First-principles data

perovskite-type LaLuO3, (111) film at 0% biaxial strain, space group Pnma, pseudocubic axes a ≤ b ≤ c
functional: PBEsol on r²SCAN+rVV10 geometries
remark: not checked against measurements
mean La Born charge Z* parallel to a: 4.30 e
average Z*bb(La): 4.30 e
average dynamical effective charge of lanthanum in the c direction: 3.81 e
mean Lu Born charge Z* parallel to a: 3.84 e
average Z*bb(Lu): 3.84 e
average dynamical effective charge of lutetium in the c direction: 3.80 e